First-principles data

CrTlBF$_6$ (P1, No. 1) by GGA-PBEsol -> threshold energy for strong absorption (10 per micrometer) 5.243 eV, optical reflectivity at a wavelength of 589 nm 5.124 %, index of refraction at 589 nm 1.583, Im(ñ) at 589 nm 0.043, index of refraction at 193 nm 1.661, Im(ñ) at 193 nm 0.742
MoPbCaO$_5$ (Imm2, No. 44) by r²SCAN -> threshold energy for strong absorption (10 per micrometer) 3.006 eV, optical reflectivity at a wavelength of 589 nm 15.21 %, index of refraction at 589 nm 2.279, Im(ñ) at 589 nm 0.000, index of refraction at 193 nm 2.018, Im(ñ) at 193 nm 0.928
wurtzite GaN (P63mc), Sc substituting for Ga, 1 in 18 by r²SCAN -> threshold energy for strong absorption (10 per micrometer) 3.900 eV, optical reflectivity at a wavelength of 589 nm 17.56 %, index of refraction at 589 nm 2.442, Im(ñ) at 589 nm 0.000, index of refraction at 193 nm 2.764
ZnSn$_2$O$_3$ (Pmn2$_1$, No. 31) by DD-RSH-CAM -> threshold energy for strong absorption (10 per micrometer) 2.756 eV, optical reflectivity at a wavelength of 589 nm 18.51 %, index of refraction at 589 nm 2.510, Im(ñ) at 589 nm 0.000, index of refraction at 193 nm 1.728, Im(ñ) at 193 nm 1.016